[Boltzmann equation in r2SCAN] Cr1 O4 W1 in C2/m, temperature: 300 (remark: without scattering by spins): κ_l,avg at T = 300 K (r²SCAN) = 36.3 W/mK, 300 K lattice thermal conductivity (LTC) in the lowest-κ direction from r2SCAN Boltzmann transport calculations = 25.78 W/mK, κ_L,max/κ_L,min at 300 K (r2SCAN, BTE) = 2.02
[r2SCAN with the gap of HSE06, with independent particles] Rb3Y2ScSe2S4 in P-3m1: k (film, λ = 193 nm) = 0.92, real part of the film's complex refractive index at 193 nm = 2.20
[DFT-r2SCAN] C5 Ti2 V3 in R3̄m: theoretical density = 5.47 g cm⁻³, formation energy with respect to competing phases = 44 meV per atom, cohesive energy per atom = 6.86 eV atom⁻¹, electronic density of states at the Fermi level N(E_F) = 0.42 per eV per atom
[DFT-r2SCAN] BeMnO3 in R-3c: theoretical density = 4.52 g cm⁻³, formation energy with respect to competing phases = 135 meV per atom, cohesive energy per atom = 5.37 eV atom⁻¹
[DFT-r2SCAN] Bi2 Nb3 Ni1 O13 Pb1 Tl1 in P1: net spin moment = 0.0 μB per atom
[Boltzmann equation in PET-MAD, on a structure that the potential relaxed and DFT didn't] ScTiSbO6 in P42nm, temperature: 300, grain: 20: mean phonon thermal conductivity κ_ph at 300 K from the Peierls-Boltzmann equation with a learned interatomic potential = 12.27 W/mK, lattice thermal conductivity along the most conductive direction at 300 K from the Boltzmann transport equation with a machine-learned potential = 12.59 W/mK, Boltzmann-transport lattice thermal conductivity κ_l along the poorest-conducting direction at 300 K from a machine-learned force field = 11.62 W/mK, κ_L anisotropy (max/min) at 300 K from the phonon BTE with an ML potential = 1.08, direction-averaged LTC in the isotopically pure limit at 300 K (MLP-based phonon BTE) = 12.32 W/mK, mode-averaged relative phonon linewidth ⟨Γ/ω⟩ (MLFF + BTE, 300 K) = 1.74 %
[DFT-PBEsol] Al2 As1 Ir2 O6 Sb1 Sr4 in P4mm: shear modulus G = 59 GPa, elastic modulus = 150 GPa
[DFT-r2SCAN] Rh1 Sn1 Y1 in P6̄2m: middle principal plasma frequency normalised by the highest = 0.67, flat-surface solar absorptance = 50 %, daylight transmittance at a film thickness of 200 nm = 0.00 %, plasmonic FOM (−Re ε/Im ε) at 555 nm = 0.00, reflectance R at λ = 555 nm = 48 %, difference in reflectivity between polarization directions at a wavelength of 555 nm = 2 points